Computed values

RuCp adsorbed on Al-terminated RuAl(100) / rev-vdW-DF2 (remark: this method missed its lab check) / formation energy (against Ru(s), CH4(g) and H2(g)) 4.78 eV
Mo(N(CH3)2)2 adsorbed on Si-terminated Mo5Si3(110) / rev-vdW-DF2 (remark: this method missed its lab check) / formation energy (against Mo(s), CH4(g), NH3(g) and H2(g)) 2.81 eV
one absorbed water molecule (undissociated or split into a hydroxyl pair) in an amorphous oxide with cation ratio In:Ga:Zn = 1:1:4, at a site beside a void where it rests at charge 0 as two hydroxyls, with O bonded to Zn at 1.97 Å, Zn at 1.98 Å, Zn at 2.00 Å, and O bonded to Zn at 1.88 Å, Zn at 2.10 Å, Ga at 2.14 Å, Fermi level at the conduction band minimum, against water vapour / r²SCAN (remark: a learned potential made the glass; not checked against measurements, and a related check on crystals missed; without dispersion; one site in one model) / formation energy (charge 0) -1.53 eV
an interstitial N2 molecule in amorphous In-Ga-Zn oxide (In:Ga:Zn = 1:1:2), at a site beside a void where it rests at charge 0 as an N2 molecule, with N bonded to no metal, and N bonded to no metal, Fermi level at the conduction band minimum, against N2 gas / HISS (remark: a learned potential made the glass; not checked against measurements; without dispersion; one site in one model) / formation energy (charge 0) 0.46 eV
N on O's site in amorphous In-Ga oxide (In:Ga = 1:5), at an O site originally bonded to Ga at 1.84 Å, Ga at 1.90 Å, Ga at 1.98 Å, Fermi level at the conduction band minimum, against ½N2 and ½O2 / HISS (remark: a learned potential made the glass; not checked against measurements, and a related check on crystals missed; one site in one model; includes a lasting rearrangement of the glass) / formation energy (charge -1) 3.31 eV
Ni(CO)3(ads) on NiSi2(111) with Si termination / optB88-vdW//rev-vdW-DF2 (remark: the same calculation in rev-vdW-DF2 missed its lab check) / formation energy (against Ni(s), CH4(g), H2O(g) and H2(g)) 4.81 eV
vacant O site near the interface of the Hf0.5Zr0.5O2/SiO2 stack on the (001) face of Si, 2.8 Å into the amorphous Hf0.5Zr0.5O2 from interface 3, the second interface of SiO2 with Hf0.5Zr0.5O2, at a site bonded to 1 Hf + 3 Zr, Fermi level at the VBM of Si, against O2 molecules / r²SCAN (remark: one site in one model; not checked against measurements) / formation energy (charge +1) 6.20 eV / formation energy (charge 0) 6.29 eV
TiBr2 adsorbate on (021)-oriented C49 TiSi2 terminated by its Si plane (lattice constants a < c < b) / RPBE//rev-vdW-DF2 (remark: the same calculation in rev-vdW-DF2 missed its lab check) / formation energy (against Ti(s), HBr(g) and H2(g)) -3.22 eV